Calculated properties

methylated a-SiO2 (SiOCH model) with 2.8 Si-CH3 and 1.4 OH per nm², phenylphosphonic acid adsorbed, 1.45 nm² cell, gas at 10 Pa / transition-state theory on HSE06-D3(BJ)//r²SCAN+rVV10 (remark: not checked against measurements; one patch of a glass that a learned potential made; the slab may have a lower form) / log10(θ) at adsorption-desorption equilibrium for the intact molecule, 250 °C, reactions ignored: -1.0
a-Al2O3 with a surface OH coverage of 7.2 per nm², MoF6 adsorbed on a full inhibitor layer of ethanol (bound by EtOH + OH* → C2H5O* + H2O; 5.4 per nm²), less one molecule per cell,, 1.11 nm² cell, gas at 10 Pa / transition-state theory on rev-vdW-DF2//r²SCAN+rVV10 (remark: not checked against measurements; one patch of a glass that a learned potential made; the slab has a lower form; with estimated vibrations) / log10(θ) at adsorption-desorption equilibrium for the intact molecule, 400 °C, reactions ignored: -9.5
pristine W(110), HfCl4 adsorbed on a full inhibitor layer of (dimethylamino)trimethylsilane (bound by SiMe3(NMe2) → SiC5H14N* + ½ H2; 2.0 per nm²), less one molecule per cell,, 1.48 nm² cell, gas at 10 Pa / transition-state theory on rev-vdW-DF2//r²SCAN+rVV10 (remark: not checked against measurements; with estimated vibrations) / log10(θ) at adsorption-desorption equilibrium for the intact molecule, 250 °C, reactions ignored: 0.0
amorphous Si3N4 with 4.3 NH2 and 4.3 NH per nm², MoCl5 adsorbed on a full inhibitor layer of butanoic acid (bound by nPrCOOH + NH2* → C4H7O2* + NH3; 4.3 per nm²), less one molecule per cell,, 1.16 nm² cell, gas at 10 Pa / transition-state theory on optB88-vdW//r²SCAN+rVV10 (remark: not checked against measurements; one patch of a glass that a learned potential made; the slab has a lower form; with estimated vibrations) / log10(θ) at adsorption-desorption equilibrium for the intact molecule, 400 °C, reactions ignored: -7.1
pristine Ru(0001), RuO4 adsorbed on a full inhibitor layer of N,N-dimethylaniline (bound by PhNMe2 → C8H10N* + ½ H2; 1.9 per nm²), 1.57 nm² cell, gas at 10 Pa / transition-state theory on optB88-vdW//r²SCAN+rVV10 (remark: not checked against measurements; its electronic state is in doubt; with estimated vibrations) / log10(θ) at adsorption-desorption equilibrium for the intact molecule, 250 °C, reactions ignored: 0.0
pristine Mo(110), Mo(CO)6 adsorbed on a full inhibitor layer of butylamine (bound by BuNH2 → C4H10N* + ½ H2; 5.9 per nm²), 1.54 nm² cell, gas at 10 Pa / transition-state theory on r²SCAN+rVV10 (remark: not checked against measurements; with estimated vibrations) / log10(θ) at adsorption-desorption equilibrium for the intact molecule, 250 °C, reactions ignored: -9.5